Task: estimate the HSE06 on r2SCAN geometries result for Mg_i in amorphous HfO2 (in charge state +2, mean value across supercells) (remark: not checked against measurements; a learned potential made the glass; a lower path may be missing).
Answer: migration barrier over 10 Å from the lowest-energy site 2.88 eV

Q: What does DFT (r2SCAN) give for an O atom (neighbours Zn at 1.99 Å (which has 5 O), Zn at 2.00 Å (4 O), Zn at 2.01 Å (4 O), Zn at 2.03 Å (4 O)) in amorphous In-Zn-O with In:Zn = 1:5 (pristine structure from quench run 3) (remark: not checked against measurements; a learned potential made the glass)?
A: The initial-state O 1s core-level binding energy shift relative to the O average in the defect-free film is 0.20 eV.

Q: What does LC-ωPBE-D3(BJ)/SMD//B3LYP-D4 with no outer waters give for the aqueous complexation equilibrium Ag(C3H4N2)(H2O)2⁺ + C3H4N2 = Ag(C3H4N2)2⁺ + 2 H2O (ligand, in any protonation state: imidazole) (remark: the same calculation in ωB97M-V/SMD missed its lab check; the method's mean absolute error on like measurements is 10.4 log units)?
A: The log K for binding at 25 °C is 8.2.

Task: estimate the r2SCAN on HSE06 geometries result for Cd_In in cubic In2O3 (charge +1, spin 1, on the In site with 6 O at a mean 2.19 Å, about C2 symmetry, nucleus: In with 6 O at 2.15 to 2.27 Å, 2.27 Å from the atom with the most spin, mean of 2 alike) (remark: a lower, rearranged state exists; the isotropic part lacks core polarization).
Answer: isotropic hyperfine coupling constant a_iso for ¹¹⁵In -40.8 MHz and axial hyperfine parameter b for indium-115 (with A∥ = a + 2b) -0.66 MHz

Task: estimate the DFT (r2SCAN) result for an extra Ni atom in amorphous SiOCN with 11% H (charge 0, mean over cells) (remark: the glass is a bond-switching model).
Answer: Q_Bader(Ni) at the saddle point of the migration path 0.19 e, net spin moment at the migration saddle point 0.0 μB, nearest-neighbor distance of Ni at the transition state of migration 1.77 Å and transition-state strain energy of the glass matrix for migration 1.07 eV

Q: What does PBEsol ΔSCF on r2SCAN+rVV10 geometries give for a C atom (in C2H6In; bonded to 3 H and In; one of 2 alike) of the adsorbed product of the step Ge-H* + InMe3 → Ge-InMe2* + CH4 on 2×1-reconstructed Ge(100) slab with both atoms of every dimer singly H-terminated (adsorbate coverage of 0.78 per nm²) (remark: its lab check passed, but had no case like this; the product may have lower forms)?
A: The C 1s binding energy (referenced to the vacuum level of the adsorbate-free surface, calibrated to one measured line) is 288.32 eV.

Task: estimate the r2SCAN+rVV10 result for the etch step (*Si)Si(OH)3 + H2O(g) → *SiH + Si(OH)4(g) (H2O breaking the last Si-Si back bond; once the site has reacted with 2 H2O) on Si(110) surface with each topmost Si atom bonded to one H atom (cell area 1.25 nm²).
Answer: zero-point vibrational energy (ZPVE) correction to the barrier height from the adsorbed state 0.01 eV, vibrational zero-point correction to the saddle-point energy relative to the infinitely separated reactants 0.12 eV and zero-point energy term in the adsorption energy of the pre-reaction complex 0.11 eV

Q: What does HISS give for W_C in C (No. 227) (μ_tot(q = 0) = 2 μB, μ_tot(q = -1) = 1 μB)?
A: The mass-weighted atomic displacement between the relaxed 0 and -1 charge states is 0.18 amu^½ Å and the largest single-atom relaxation between charge states 0 and -1 is 0.01 Å.

Task: estimate the r2SCAN molecular dynamics result for a PKA on the S sublattice of MoS2 (2H polytype, coordinated by 3 Mo, 150-atom supercell, T = 0 K, r2SCAN+rVV10 lattice parameters, recoil direction about 3° from [10-10] and 65° from the direction to a bonded neighbor, impact parameter 1.4 Å with the Mo atom 3.7 Å ahead, single trajectory at a recoil energy of 15.7 eV).
Answer: PKA kinetic energy at t = 38.71 fs 2.89 eV, PKA kinetic energy at t = 61.2 fs 0.97 eV, PKA kinetic energy at t = 87.09 fs 0.13 eV, PKA kinetic energy at t = 134.46 fs 0.25 eV, PKA kinetic energy at t = 198.56 fs 0.47 eV and PKA kinetic energy at t = 299.13 fs 0.08 eV

Q: What does HSE06 ΔSCF on r2SCAN+rVV10 geometries give for a Cl atom (bonded to Hf; one of 4 alike) of intact adsorbed HfCl4 on a-Si3N4 terminated by F (4.3 nm⁻²) and NH (4.3 nm⁻²) (adsorbate coverage of 0.86 per nm²) (remark: not checked against measurements; one small patch, and a learned potential made the glass; the surface is metastable, as it has a lower form)?
A: The Cl 2p3/2 binding energy minus that of Cl bonded to Hf in gaseous HfCl4 is -2.22 eV.

Task: estimate the DFT (r2SCAN) result for (100) cleavage with Pd replacing Cu atoms at the fracture plane in Cu (No. 225) (3.92 Pd atoms/nm² (1 per 4 primitive surface cells), charge-neutral supercell, cleaved between atomic layers 1.79 Å apart) (remark: this method missed its lab check).
Answer: segregation energy per Pd atom from the bulk to the relaxed fracture surface (negative for an embrittler) -0.10 eV and relative change in relaxed W_sep vs. the pure crystal -1.8 %

Task: estimate the HSE06//r2SCAN+rVV10 result for the previously adsorbate-free (110) face of rutile-structure SnO2 in which 2 bromine atoms take the place of each of 1.6 oxygen atoms per nm² (1.29 nm² supercell) (remark: sensitive to the slab's thickness).
Answer: Ev of the slab's upper half relative to E_vac -7.87 eV and LUMO level of the upper half of the slab relative to vacuum -5.61 eV

Task: estimate the hybrid DFT (HSE06) result for Fe_Ga–N_O in beta-Ga2O3 (No. 12) (charge +1, spin 5/2, on the Ga site with 6 O at a mean 2.00 Å and the O site with 3 Ga at a mean 1.87 Å, about Cs symmetry, nucleus: Ga with 4 O at 1.83 to 1.86 Å, 3.34 Å from the atom with the most spin, mean of 2 alike).
Answer: CQ(⁶⁹Ga) 15.8 MHz, ηQ 0.54, atomic spin population (Voronoi partitioning) 0.006 electrons, s contribution to the site's PAW-sphere spin magnetisation 0.002 electrons, l = 1 component of the spin population in the atom's PAW sphere 0.003 electrons and integrated d spin density inside the atomic PAW sphere 0.002 electrons

Task: estimate the HISS result for N_O–V_O in monoclinic HfO2 (O sites: CN = 4 to Hf, d_avg = 2.20 Å, and CN = 4 to Hf, d_avg = 2.20 Å, M = 1 μB (q = 0), 0 μB (q = -1), metastable at q = 0) (remark: such barriers missed their lab check, and real ones can be far lower).
Answer: classical electron capture barrier at charge 0 from the configuration coordinate diagram 0.23 eV and ΔEb for e⁻ capture (Marcus), initial charge state 0 0.21 eV

Q: What does PBEsol ΔSCF on r2SCAN+rVV10 geometries give for a C atom (bonded to 3 H and C) of intact adsorbed acetic acid on bare h-La2O3(0001) (adsorbate coverage of 0.83 per nm²) (remark: its lab check passed, but had no case like this; at best metastable, as a reacted form is lower; a little less sure, as it converged slowly)?
A: The C 1s binding energy (referenced to the vacuum level of the adsorbate-free surface, calibrated to one measured line) is 289.31 eV.

Q: What does ωB97M-V/C-PCM//B3LYP-D4 give for NH4⁺-assisted cleavage by F⁻ of the Si–Ge bond in a Si(GeH3)3-GeH3 cluster representing SiGe in water (associative reaction path, 1 M etchant as a preformed complex, 3 added explicit waters) (remark: this method missed its lab check)?
A: The G_rel of the reactant complex (RC) at 25 °C, with the infinitely separated reactants set to zero is 48.5 kJ mol⁻¹, the G_rel of the 1st TS (forming Si–F bond, 25 °C, zero at separated reactants) is 77.4 kJ mol⁻¹, the relative Gibbs energy of intermediate 1 (adduct, 25 °C, separated reactants = 0) is 63.4 kJ mol⁻¹, the G(TS2) − G(separated reactants) for the Si–Ge bond-breaking step at 25 °C is 88.8 kJ mol⁻¹, the Gibbs energy of the 2nd intermediate with respect to the infinitely separated reactants at 25 °C (bond ruptured, new group attached to the centre) is 92.3 kJ mol⁻¹ and the Gibbs free energy change at 25 °C from the separated reactants to the third transition state (2 H transfers) is 116.0 kJ mol⁻¹.

Task: estimate the r2SCAN+rVV10 result for a gain peak (mostly the symmetric C-H stretch of CH3 bonded to N) in the infrared difference spectrum (after less before, reacting groups only, field normal to the surface, 20 cm-1 line width) of the step O-H* + HfCp(NMe2)3 → O-Hf(C5H5)(NMe2)2* + HNMe2 on α-cristobalite SiO2(101) with 4.9 single silanols per nm² (1.6 nm² cell) (remark: such values missed their lab check in r2SCAN+rVV10; the product may have lower forms).
Answer: ν̃_harm 2951 cm^-1

Q: What does r2SCAN+rVV10 give for the reaction Nb-O + HCl → Nb-Cl + H-O of one molecule with one Nb-O bond in vitreous Nb2O5 (site selected as typical, Nb–O distance 1.94 Å, first shell of 7 O for the attacked Nb and 2 Nb for the leaving O, Nb–O–Nb = 166°) (remark: a learned potential made the glass; other bonds change too; the molecule falls apart with no barrier; the attacked bond doesn't fully break)?
A: The ZPE correction to the reaction energy (from the gas-phase molecule and pristine glass) is 0.16 eV.

Q: What does DFT (r2SCAN) give for an O atom (neighbours In at 2.12 Å (which has 6 O), In at 2.14 Å (3 O), Zn at 2.15 Å (4 O), In at 2.20 Å (5 O); 2.47 Å from the defect) at an O vacancy with one H 3.6 Å away (charge 0; as H on metal; the missing O was bonded to 3 In; the metals nearest to the vacant site are In at 2.0 Å, In at 2.0 Å, In at 2.7 Å, In at 3.4 Å and In at 3.5 Å) in amorphous In-Zn-O with In:Zn = 2:1 (remark: a learned potential made the glass; it may ionize in a larger cell; this form is never the stable one in HSE06)?
A: The atomic s spin population ρs in the PAW sphere is 0.003 electrons and the p contribution to the atom's net spin in its projector augmented-wave (PAW) sphere is 0.036 electrons.

Task: estimate the HSE06 ΔSCF on r2SCAN geometries result for an O atom (neighbours Zn at 1.83 Å (which has 3 O), Zn at 1.90 Å (4 O), Zn at 1.98 Å (4 O); 2.98 Å from the defect) at an O vacancy (charge +2; the missing O was bonded to 4 Zn; nearest metals Zn at 1.9 Å, Zn at 2.1 Å, Zn at 2.4 Å, Zn at 3.0 Å and Zn at 3.3 Å) in amorphous Ga-Zn-O with Ga:Zn = 1:2 (remark: not checked against measurements; a learned potential made the glass; without the cell's charged background, about 0.2 eV higher per unit of positive charge).
Answer: O 1s core-level shift (CLS) from the mean O binding energy in the pristine film -0.78 eV

Task: estimate the LAK on r2SCAN geometries result for a Ga atom (bonded to 5 O; 2.79 Å from the defect) at an O vacancy (charge +2; the missing O was bonded to 1 In, 1 Ga and 1 Zn; nearest metals Zn at 2.4 Å, Ga at 2.8 Å, In at 2.9 Å, Ga at 3.1 Å and Ga at 3.2 Å) in amorphous indium gallium zinc oxide with an atomic ratio of In:Ga:Zn = 1:2:1 (remark: such values missed their lab check; a learned potential made the glass).
Answer: nuclear quadrupole coupling constant C_Q of ⁷¹Ga 27.6 MHz

Task: estimate the ωB97M-V/C-PCM//B3LYP-D4 result for the breaking of the Si-O bond in a cluster model of SiO2, Si(OSiH3)F2-OSiH3, on reaction with OH⁻ in the aqueous phase (no further explicit waters, etchant at 1 mol/L, associative path) (remark: this method missed its lab check; the change with temperature is unreliable; with so few waters the barrier may be far off).
Answer: log10(k_Eyring/s⁻¹) per bond at 80 °C with 1 mol/L etchant 2.5

Task: estimate the r2SCAN+rVV10 result for a 4-atom Ni cluster on TiN(111) terminated by a complete NH layer at the positions of the next N layer (remark: an idealized termination; this method missed its lab check; reactions weren't searched for, so a lower one may exist).
Answer: energy of the surface-bond-breaking configuration relative to the lowest-energy intact configuration -0.50 eV

Q: What does ωB97M-V//ωB97X-D3(BJ) give for the gas-phase silylation Co(Me-amd)2 + SiH4 → Co(Me-amd)(SiH3) + HMe-amd (HMe-amd: N,N'-dimethylacetamidine, Me-amd: N,N'-dimethylacetamidinate) (remark: not checked against measurements)?
A: The ΔH of reaction at 298 K is 117.6 kJ mol⁻¹, the ΔG of reaction at 100 °C and 1 bar is 93.0 kJ mol⁻¹, the ΔG of reaction at 200 °C and 1 bar is 85.8 kJ mol⁻¹, the ΔG of reaction at 300 °C and 1 bar is 78.6 kJ mol⁻¹ and the ΔG of reaction at 400 °C and 1 bar is 71.3 kJ mol⁻¹.

Q: What does transition-state theory on PBEsol give for a stepped Rh(100) surface with a single Bi adatom at a close-packed step (remark: the same calculation in r2SCAN+rVV10 missed its lab check on barriers; the prefactor is assumed, and may be tenfold off)?
A: The step-down rate per path via exchange with a step-edge atom at 25 °C is 1.1e-15 s⁻¹, the step-down rate per path via exchange with a step-edge atom at 100 °C is 3.2e-10 s⁻¹, the step-down rate per path via exchange with a step-edge atom at 250 °C is 0.00056 s⁻¹ and the step-down rate per path via exchange with a step-edge atom at 400 °C is 1.6 s⁻¹.

Q: What does HSE06 ΔSCF give for a Si atom (bonded to 1 B at 2.07 Å, 2 Si at 2.35 to 2.36 Å and 1 Ge at 2.45 Å; bonded to the added B; 0.8 Å into the Si0.75Ge0.25 from the interface) at a Si dangling bond (backed by two O and one Si) with B in place of the Si (charge 0; 1.1 Å into the amorphous SiO2 from the interface) in a stack of Si0.75Ge0.25(110)/SiO2 heterostructure with the Si0.75Ge0.25 epitaxially strained to Si (remark: atoms' shifts narrowly missed their lab check; one small model of the interface; the frozen core made Si's shifts 12% too large in test molecules)?
A: The Si 2p core-level shift (CLS) from the mean binding energy inside the Si0.75Ge0.25 in the absence of the defect is -0.12 eV.

Task: estimate the r2SCAN + Kubo-Greenwood on PBEsol geometries result for randomly placed Pt atoms on Ni sites in NiAl (Pm-3m) (6.1 per 100 lattice sites, or 12% of the Ni sites, atoms at rest, averaged over directions) (remark: spin-orbit coupling, which is left out, would probably raise it).
Answer: electrical resistivity in the T → 0 limit 5.4 μΩ-cm and ratio of residual resistivity ρ0 to defect content 0.88 μΩ cm per % of sites

Task: estimate the LAK on r2SCAN geometries result for an O atom (bonded to 3 Zn at 1.90 to 1.94 Å) in amorphous Ga-Zn-O with Ga:Zn = 1:5 (pristine structure from quench run 7) (remark: such values missed their lab check; a learned potential made the glass).
Answer: electric quadrupole coupling constant C_Q of the O-17 nucleus 2.03 MHz

Q: What does r2SCAN+rVV10 give for polar orthorhombic (Pca21) Hf0.5Zr0.5O2 with Al on 12.5% of the cation sites and Mo on 6.25% of the cation sites (zero external stress, random alloy modelled by one Hf13Zr13Al4Mo2O64 SQS)?
A: The mean atomic charge of Al from Bader analysis is 2.59 e, the mean atomic charge of Hf from Bader analysis is 2.73 e, the mean atomic charge of Zr from Bader analysis is 2.69 e, the mean atomic charge of Mo from Bader analysis is 2.85 e and the mean atomic charge of O from Bader analysis is -1.35 e.

Q: What does LDA on r2SCAN+rVV10 geometries give for the 180° (010) wall between ferroelectric domains of Pca21 orthorhombic Hf0.833Y0.083Nb0.083O2 (tetragonal distortion pattern preserved across the wall, polar layers aligned, single random configuration of 216 sites) (remark: not checked against measurements; a lower form on the path isn't counted)?
A: The areal energy density of the domain wall is 398 mJ/m².

Task: estimate the DFT (r2SCAN) result for GeTe (No. 160) (polar rhombohedral structure, in biaxial tension in (0001), equal strains in the plane, free along its normal) (remark: past the first instability in r2SCAN).
Answer: in-plane normal stress σ_[2-1-10] at σ_max (+ for tension) 8.21 GPa, in-plane normal stress perpendicular to [2-1-10] at maximum stress (tension positive) 8.21 GPa, shortest Ge–Te bond length at peak stress among bonds present in the unstrained crystal 3.04 Å and maximum Ge–Te bond length at peak stress (bonds as defined in the unstrained crystal) 3.37 Å

Task: estimate the LAK on r2SCAN geometries result for an O atom (bonded to 1 In and 3 Zn at 1.89 to 2.18 Å) in amorphous indium gallium zinc oxide with an atomic ratio of In:Ga:Zn = 2:1:2 (pristine structure from quench run 7) (remark: such values missed their lab check; a learned potential made the glass; the sign means little, as η is near 1).
Answer: electric quadrupole coupling constant C_Q of the O-17 nucleus -1.65 MHz